First-principles data

When Ge4 Ni2 Pd1 Pt1 (space group Pm, no. 6) is calculated with DFT (PBEsol), the density of states within about 0.4 eV of the Fermi level is 0.305 states/eV per atom. We ran r2SCAN meta-GGA on a strontium atom occupying a lanthanum lattice site in B1 Ir2 La1 Zn2 (space group P4/mmm, no. 123) (substitution level 1/4) and found that its density of states within about 0.4 eV of the Fermi level is 0.290 states/eV per atom. We ran HSE06 hybrid DFT on Al6 Cu2 Ru1(11-20) surface (space group P-3m1, no. 164) (thickness t = 8.1 Å) and found that its work function is 4.47 eV. We ran r2SCAN meta-GGA on Mg4 Mn1 Pd5(110) surface (space group P4/mmm, no. 123) (thickness t = 8.5 Å) (remark: not the ground state) and found that its net moment is 0.48 μB per atom. When Al5 Mg1 Sc4(101) surface (space group P4/mmm, no. 123) (thickness t = 9.3 Å) is calculated with r2SCAN meta-GGA, the density of states within about 0.2 eV of the Fermi level is 0.767 states/eV per atom. We ran r2SCAN+D3(BJ) on NbSiSe (space group P4/nmm) and found that its density of states within about 0.4 eV of the Fermi level is 0.386 states/eV per atom. We ran GAM on As2 La2 Pt1(10-10) surface (space group P6₃/mmc, no. 194) (thickness t = 7.5 Å) and found that its work function is 3.02 eV. We ran r2SCAN meta-GGA on Ge3 Mo1 Nb4 (space group C2/c, no. 15) and found that its density of states within about 0.4 eV of the Fermi level is 0.551 states/eV per atom. We ran HSE06 hybrid DFT on As1 La2 Se1(110) surface (space group P4/mmm, no. 123) (thickness t = 15.2 Å) and found that its work function is 2.58 eV. When Rh3 W1(10-10) surface (space group P6₃/mmc, no. 194) (thickness t = 4.7 Å) is calculated with r2SCAN meta-GGA, the surface energy is 2.59 J/m². When a neutral vacancy on the hafnium sublattice (site 2 of 3) in Hf5 N6 Y1 (space group C2/m, no. 12) (36-atom simulation cell, with respect to the elemental phases) is calculated with r2SCAN+D3(BJ) (remark: doubtful: it includes the strain energy of another functional's geometry), the defect formation energy is 1.80 eV. We ran DFT (PBEsol) on a neutral vacancy on the cobalt sublattice (6-fold site) in Co5 Nb1 (space group F-43m, no. 216) (24-site supercell) and found that its mean outward shift of the defect site's first shell of neighbours is -0.132 Å and its largest shift of a host atom is 0.164 Å. We ran HSE06 hybrid DFT on Sb substituting for Ti in Ti2GaN (space group P63/mmc) (1 in 16) and found that its density of states within about 0.4 eV of the Fermi level is 0.336 states/eV per atom. When Ir2 Mg1 O6(001) surface (space group P4₂/mnm, no. 136) (thickness t = 18.5 Å) is calculated with vdW-DF3-opt1, the work function is 5.94 eV. We ran r2SCAN meta-GGA on Co1 Mg1 Sc2(110) surface (space group P4/mmm, no. 123) (thickness t = 8.8 Å) and found that its theoretical band gap is 0.00 eV. When Fe1 Mn2(100) surface (space group C2/m, no. 12) (thickness t = 17.3 Å) is calculated with r2SCAN meta-GGA, the density of states within about 0.2 eV of the Fermi level is 1.133 states/eV per atom.